Simulation summary

DFT-r2SCAN run on a-Ga₂O₃, 108 O atoms, defect-free, melt-quenched sample 6 (remark: not checked against measurements; a learned potential made the glass) finished: one-sigma scatter of initial-state 1s BE shifts among O atoms = 0.42 eV, minimum initial-state O 1s binding energy shift relative to the mean = -1.33 eV, initial-state EB,max − ⟨EB⟩ for the O 1s level of these atoms = 1.18 eV